First-principles data

monoclinic Ga2O3, oxygen–gallium divacancy (V_O–V_Ga), charge -1, on the Ga site with 4 O at 1.84 to 1.87 Å, the Ga site with 4 O at 1.84 to 1.87 Å, the O site with 3 Ga at 1.84 to 1.94 Å and the Ga site with 4 O at 1.84 to 1.87 Å / r²SCAN / Bader atomic charge at a single Ga site (distance to defect centre: 0.9 Å): 2.00 e / mean Bader charge per atom for 3 O atoms lying 1.6 Å from the defect center: -1.32 e / Bader atomic charge at a single Ga site (distance to defect centre: 2.4 Å): 1.96 e / Bader atomic charge at a single O site (distance to defect centre: 2.5 Å): -1.29 e / mean Bader charge per atom for 2 O atoms lying 2.6 Å from the defect center: -1.30 e / Bader atomic charge at a single O site (distance to defect centre: 2.7 Å): -1.32 e
amorphous InGaZnO4 with 6.9 OH per nm², surface Ga atom (bonded to 3 O, and to F of the adsorbate; 1.4 Å below the adsorbate-free surface's top heavy atom) beside intact adsorbed BF3, coverage 0.86 per nm² / r2SCAN on r2SCAN+rVV10 geometries (remark: one small patch, and a learned potential made the glass; the surface is metastable, as it has a lower form; partly dissociated, with a bond stretched by over 18%; a bond of the surface opens) / Bader charge on Ga in the ground state: 1.93 e / QTAIM charge of Ga in the presence of the core hole, including the hole's charge: 2.33 e